[HSE06-D3(BJ)//r²SCAN+rVV10] β-Si3N4(0001) with 6.0 NH2 and 6.0 NH per nm², etch step (*N)2(*NH)SiBr + HF(g) → (*N)2SiBrF···*NH2 (HF adding across the Si-N back bond (to *NH)), 1.50 nm² cell: computed band gap of the thin slab before the reaction step, including surface states = 4.42 eV, E_HOMO − E_vac of the slab before reaction = -5.16 eV, vacuum-referenced lowest unoccupied eigenvalue of the slab prior to the step = -0.74 eV, computed thin-slab band gap including surface states at the transition state = 4.46 eV
[HSE06-D3(BJ)//r²SCAN+rVV10] Si0.5Ge0.5(100) fully covered by OH–Si–Ge–H dimers, with the adsorbates on alternating sides of the row, etch step (*Ge)(*GeH)(*Si)Si(OH) + HF(g) + HF(g) → (*Ge)(*GeH)SiF(OH) + *SiH + HF(g) (HF breaking the Si-Si back bond, with a second HF as the proton's relay), reacting Si initially bonded to O (1.66 Å), Si (2.36 Å), Ge (2.40 Å) and Ge (2.47 Å), breaking the 2.36 Å bond, cell area 1.22 nm² (remark: its k-points omit Γ, so the gap may be too wide; one random arrangement of the alloy): computed band gap of the thin slab before the reaction step, including surface states = 1.89 eV, E_HOMO − E_vac of the slab before reaction = -4.99 eV, vacuum-referenced lowest unoccupied eigenvalue of the slab prior to the step = -3.10 eV, computed HOMO–LUMO gap of the thin slab after the step (including surface states, any gaseous product removed) = 2.07 eV, position of the slab's highest occupied electronic level after the step and loss of any gaseous product (vacuum level set to zero) = -5.24 eV, lowest unoccupied eigenvalue of the reacted slab, referenced to the vacuum level, with no gas-phase products present = -3.17 eV
[HSE06-D3(BJ)//r²SCAN+rVV10] amorphous Si2N2O with 1.7 NH2, 3.4 OH and 3.4 NH per nm², etch step (*NH)2(*O)SiF + H2O(g) → (*NH)(*O)SiF(OH) + *NH2 (H2O breaking the Si-N back bond), at the Si that starts bonded to F at 1.59, O at 1.64, N at 1.69 and N at 1.71 Å, whose 1.71 Å bond breaks, 1.18 nm² cell (remark: its edge-sharing tetrahedra may be unusually reactive; one patch of a glass that a learned potential made; one site of one small amorphous model; the surface is metastable, as it has a lower form): computed gap between the highest occupied and lowest unoccupied levels of the thin slab with adsorbed products, including surface states = 5.21 eV
[HSE06-D3(BJ)//r²SCAN+rVV10] silicon (100) surface in the 2×1 reconstruction with one hydrogen atom at each end of every dimer, etch step F2(g) → F (on a further Si and a further Si) + F (on a further Si), with the surface's Si-Si and Si-Si parted (the first reaction of F2 near the Si-O back bond of (*O)(*Si)(*SiH)SiH; O inserted in one of its back bonds), simulation cell of 1.18 nm² (remark: its k-points omit Γ, so the gap may be too wide): computed band gap of the thin slab before the reaction step, including surface states = 2.29 eV, E_HOMO − E_vac of the slab before reaction = -5.59 eV, vacuum-referenced lowest unoccupied eigenvalue of the slab prior to the step = -3.31 eV, computed gap between the highest occupied and lowest unoccupied levels of the thin slab with adsorbed products, including surface states = 1.60 eV
[HSE06-D3(BJ)//r²SCAN+rVV10] amorphous SiO2 with a surface OH density of 4.1 nm⁻², etch step (*O)2SiF2 + PF5(g) → (*O)SiF3 + *OPF4 (PF5 breaking the Si-O back bond; once the site has reacted with 1 HF), Si center, neighbors before reaction F (1.57 Å), F (1.58 Å), O (1.59 Å) and O (1.61 Å), scission of the 1.59 Å bond, 1.45 nm² cell (remark: one patch of a glass that a learned potential made; one site of one small amorphous model; the surface is metastable, as it has a lower form): computed band gap of the thin slab before the reaction step, including surface states = 7.41 eV, E_HOMO − E_vac of the slab before reaction = -8.98 eV, vacuum-referenced lowest unoccupied eigenvalue of the slab prior to the step = -1.57 eV, computed thin-slab band gap including surface states at the transition state = 7.37 eV, computed gap between the highest occupied and lowest unoccupied levels of the thin slab with adsorbed products, including surface states = 7.56 eV
[HSE06-D3(BJ)//r²SCAN+rVV10] clean Si(001)-2×1, with its top layer of Sb, reaction In (adatom) + Sb (top layer) → In (top layer) + Sb (adatom) (incorporation of an adatom), in-plane supercell area of 2.36 nm² (remark: includes a rearrangement of the surface; its k-points omit Γ, so the gap may be too wide): computed gap of the thin slab with its surface states (with In as an adatom) = 0.51 eV, highest occupied level of the slab (with In as an adatom, relative to vacuum) = -4.22 eV, lowest unoccupied level of the slab (with In as an adatom, relative to vacuum) = -3.72 eV
[HSE06-D3(BJ)//r²SCAN+rVV10] hydroxylated monoclinic ZrO2(001), with 7.5 bridging OH per nm², reaction O-H* + HfCp(NMe2)3 → O-Hf(C5H5)(NMe2)2* + HNMe2 (first ligand exchange), in-plane supercell area of 1.07 nm² (remark: crowded by its periodic images): computed band gap of the thin slab at the transition state (surface states included) = 3.26 eV
[HSE06-D3(BJ)//r²SCAN+rVV10] bare bixbyite Y2O3(111), etch step HBr(g) → Br (on 3 Y) + H (on 1 O) (HBr splitting its H-Br bond, starting over Y and O), 1.94 nm² cell: computed band gap of the thin slab before the reaction step, including surface states = 4.36 eV, E_HOMO − E_vac of the slab before reaction = -6.38 eV, vacuum-referenced lowest unoccupied eigenvalue of the slab prior to the step = -2.01 eV, computed gap between the highest occupied and lowest unoccupied levels of the thin slab with adsorbed products, including surface states = 4.38 eV